Calculated properties

vtms adsorbed on Al-terminated θ-CuAl2(001), vtms: vinyltrimethylsilane, SiC5H12 by rev-vdW-DF2 => minimum adsorbate–surface C–Al distance 2.01 Å, r(C–C) within the adsorbate 1.55 Å, C–Si bond distance in the adsorbate 1.89 Å
CH3CCHCCH3 adsorbed on Al-terminated RuAl(100) by rev-vdW-DF2 => minimum adsorbate–surface C–Al distance 2.12 Å, max. C-C bond length (adsorbate) 1.53 Å